Calculated properties

Within r²SCAN+rVV10, O/Al(100) with 3.1 O atoms nm⁻² adsorbed on the originally clean surface (1.27 nm² supercell) (remark: a rebuilt layer, which a real surface needn't reach; this method missed its lab check on level shifts) is found to have an E_vac − E_F of 4.25 eV and a change in surface work function compared with the surface before modification of -0.17 eV.